Calculated properties

hafnium oxide [#29], Ta$_{\mathrm{Hf}}$–La$_{\mathrm{Hf}}$ pair, charge +1, spin 1/2, about C1 symmetry, nucleus: La with 8 O at 2.29 to 2.91 Å, part of the defect, 2.31 Å from the atom with the most spin | hybrid DFT (HSE06) (remark: a lower, rearranged state exists; the electron may be partly the host's own; the isotropic part lacks core polarization) | principal ¹³⁹La hyperfine coupling of smallest magnitude 81.7 MHz | lanthanum-139 principal hyperfine constant A$_2$ (second largest in magnitude) 82.6 MHz | ¹³⁹La A-tensor principal component (largest in magnitude) 223 MHz
hexagonal lanthanum oxide, Bi$_{\mathrm{La}}$ defect, charge +1, spin 1/2, about C3v symmetry, nucleus: La with 7 O at 2.35 to 2.74 Å, 3.58 Å from the atom with the most spin, mean of 3 alike | hybrid DFT (HSE06) (remark: this charge is never the stable one; the isotropic part lacks core polarization) | principal ¹³⁹La hyperfine coupling of smallest magnitude -3.85 MHz | lanthanum-139 principal hyperfine constant A$_2$ (second largest in magnitude) -4.35 MHz | ¹³⁹La A-tensor principal component (largest in magnitude) -4.46 MHz